Simulation summary

When the reaction SiClOCH(CH2N(CH3)2)(CH3)* → SiOCH(CH2N(CH3)2)(CH3)* + Cl* on Ni/Si-terminated NiSi(111) is calculated with harmonic transition-state theory on optB88-vdW//rev-vdW-DF2 (remark: the same calculation in rev-vdW-DF2 missed its lab check on barriers), the log10 of the forward rate constant in s⁻¹ (200 °C) is 7.1, the log10 of the forward rate constant in s⁻¹ (300 °C) is 8.1, the log10 of the forward rate constant in s⁻¹ (400 °C) is 8.8 and the log10 of the backward rate constant in s⁻¹ (300 °C, per site at unit coverages) is 2.9.

When the loss of one I atom from adsorbed AlHI₂ to the Al/Rh-terminated RhAl(110) surface, leaving AlHI* and I* is calculated with harmonic transition-state theory on optB88-vdW//rev-vdW-DF2 (remark: the same calculation in rev-vdW-DF2 missed its lab check on barriers; a bond is so stretched that an adsorbate may be little more than its pieces), the log10 of the forward rate constant in s⁻¹ (200 °C) is 11.4, the log10 of the forward rate constant in s⁻¹ (300 °C) is 11.5, the log10 of the forward rate constant in s⁻¹ (400 °C) is 11.6 and the log10 of the backward rate constant in s⁻¹ (300 °C, per site at unit coverages) is 7.8.

We ran harmonic transition-state theory on r²SCAN+rVV10//rev-vdW-DF2 on the reaction ScCl* → Sc* + Cl* on Al/Sc-terminated Al3Sc(111) precovered with 13.8 Al per nm² (1.16 nm² cell) (remark: the same calculation in rev-vdW-DF2 missed its lab check on clean surfaces' barriers) and found that its log10 of the forward rate constant in s⁻¹ (200 °C) is -3.6, its log10 of the forward rate constant in s⁻¹ (300 °C) is -0.8, its log10 of the forward rate constant in s⁻¹ (400 °C) is 1.1 and its log10 of the backward rate constant in s⁻¹ (300 °C, per site at unit coverages) is 11.4.

When CH₄* → CH₃* + H* on Ir(111) precovered with 5.8 I/nm² (slab cell with a surface area of 1.03 nm²) is calculated with harmonic transition-state theory on RPBE//rev-vdW-DF2 (remark: the reactant is unbound in this method, so this means little), the log10 of the forward rate constant in s⁻¹ (200 °C) is -2.3, the log10 of the forward rate constant in s⁻¹ (300 °C) is -0.1 and the log10 of the forward rate constant in s⁻¹ (400 °C) is 1.5.

We ran harmonic transition-state theory on optB88-vdW//rev-vdW-DF2 on the elementary step CH₃N* + * → CH₂N* + H* on Mo(321) (remark: the same calculation in rev-vdW-DF2 missed its lab check on barriers) and found that its log10 of the forward rate constant in s⁻¹ (200 °C) is 7.8, its log10 of the forward rate constant in s⁻¹ (300 °C) is 8.5, its log10 of the forward rate constant in s⁻¹ (400 °C) is 9.1 and its log10 of the backward rate constant in s⁻¹ (300 °C, per site at unit coverages) is 4.0.

When the reaction Rh(cod)(Cp)* → Rh(cyclo[CH2CH2CHCHCH2CHCHCH])(Cp)* + H* on Rh(111) precovered with 3.8 NH per nm² (1.57 nm² cell, cod: 1,5-cyclooctadiene) is calculated with harmonic transition-state theory on RPBE//rev-vdW-DF2 (remark: may be too fast, as any rise to the separated fragments isn't counted; the reactant is unbound in this method, so this means little), the log10 of the forward rate constant in s⁻¹ (200 °C) is 2.8, the log10 of the forward rate constant in s⁻¹ (300 °C) is 4.7 and the log10 of the forward rate constant in s⁻¹ (400 °C) is 6.0.

When the CH₃NCO* fragmentation step giving CH₃N* + CO* on an Ru(101̄1) slab is calculated with harmonic transition-state theory on RPBE//rev-vdW-DF2, the log10 of the forward rate constant in s⁻¹ (200 °C) is 9.7, the log10 of the forward rate constant in s⁻¹ (300 °C) is 10.3, the log10 of the forward rate constant in s⁻¹ (400 °C) is 10.8, the log10 of the backward rate constant in s⁻¹ (300 °C, per site at unit coverages) is -1.5 and the log10 of the reaction probability per collision from the gas (300 °C) is 0.0.

When the dissociation of Ti(CH₃CH(CH₂)CH₃)Cl₃* into Ti(CH₃C(CH₂)CH₃)Cl₃* and H* on Al-terminated Al₃Ti(110) is calculated with harmonic transition-state theory on optB88-vdW//rev-vdW-DF2 (remark: the same calculation in rev-vdW-DF2 missed its lab check on barriers; further bonds break past the saddle), the log10 of the forward rate constant in s⁻¹ (200 °C) is 6.3, the log10 of the forward rate constant in s⁻¹ (300 °C) is 7.5, the log10 of the forward rate constant in s⁻¹ (400 °C) is 8.3 and the log10 of the backward rate constant in s⁻¹ (300 °C, per site at unit coverages) is 10.7.

When *CoH(PF₃) → *CoH + *PF₃ on the Si-terminated (111) facet of CoSi₂ is calculated with harmonic transition-state theory on optB88-vdW//rev-vdW-DF2 (remark: the same calculation in rev-vdW-DF2 missed its lab check on barriers; the barrier may be too low, as DFT didn't follow the whole path), the log10 of the forward rate constant in s⁻¹ (200 °C) is -1.1, the log10 of the forward rate constant in s⁻¹ (300 °C) is 1.5, the log10 of the forward rate constant in s⁻¹ (400 °C) is 3.4 and the log10 of the backward rate constant in s⁻¹ (300 °C, per site at unit coverages) is 6.4.

We ran harmonic transition-state theory on r²SCAN+rVV10//rev-vdW-DF2 on the reaction Hf(Cp)* + H* → Hf* + CpH* on Si-terminated HfSi(210) (axes b < c < a) (remark: the same calculation in rev-vdW-DF2 missed its lab check on barriers; only an estimate, as no saddle converged) and found that its log10 of the forward rate constant in s⁻¹ (200 °C, per site at unit coverages) is -22.3, its log10 of the forward rate constant in s⁻¹ (300 °C, per site at unit coverages) is -16.2, its log10 of the forward rate constant in s⁻¹ (400 °C, per site at unit coverages) is -12.0 and its log10 of the backward rate constant in s⁻¹ (300 °C, per site at unit coverages) is 6.8.

We ran harmonic transition-state theory on RPBE//rev-vdW-DF2 on the loss of one H atom from adsorbed CHNH₂ to the Al/Ir-terminated IrAl(110) surface, leaving CHNH* and H* and found that its log10 of the forward rate constant in s⁻¹ (200 °C) is 3.2, its log10 of the forward rate constant in s⁻¹ (300 °C) is 4.8, its log10 of the forward rate constant in s⁻¹ (400 °C) is 5.9 and its log10 of the backward rate constant in s⁻¹ (300 °C, per site at unit coverages) is 4.0.

We ran harmonic transition-state theory on r²SCAN+rVV10//rev-vdW-DF2 on the reaction SiH3N(CH3)2* → SiH2N(CH3)2* + H* on Ru/Si-terminated CsCl-type RuSi(110) (remark: the same calculation in rev-vdW-DF2 missed its lab check on barriers; the saddle has no imaginary mode on a rigid slab; it probably has a faster way to split) and found that its log10 of the forward rate constant in s⁻¹ (200 °C) is 11.6, its log10 of the forward rate constant in s⁻¹ (300 °C) is 11.9, its log10 of the forward rate constant in s⁻¹ (400 °C) is 12.1, its log10 of the backward rate constant in s⁻¹ (300 °C, per site at unit coverages) is 11.1 and its log10 of the reaction probability per collision from the gas (300 °C) is 0.0.